r2SCAN+rVV10 gives the etch step Cl2(g) → Cl (on a further Ge) + Cl (on a further Si), with the surface's Ge-Si parted (the first reaction of Cl2 near the Ge-Si dimer bond of (*Si)2(*SiH)GeH) on Si₀.₅Ge₀.₅(100)-(2×1) with its dimer atoms each bearing one H (Ge site with initial d(Ge–H) = 1.54 Å and d(Ge–Si) = 2.40, 2.41, 2.44 Å, 1.22 nm² supercell) (remark: one random arrangement of the alloy) a Cl–Cl distance at the saddle point, bond broken by the reaction of 2.26 Å and a lower bound on the imaginary frequency of the transition state of 128 cm^-1.
RPBE ΔSCF on r2SCAN+rVV10 geometries gives an Al atom (bonded to 3 Cl, and to N of the surface) of intact adsorbed AlCl3 on clean (100) surface of TiN (coverage 0.86 × 10¹⁴ cm⁻²) (remark: its lab check passed, but had no case like this; its calibration, in a metal, may not carry over) an Al 2p3/2 core-electron binding energy (CEBE) from EF on a scale anchored to one measured line of 75.23 eV.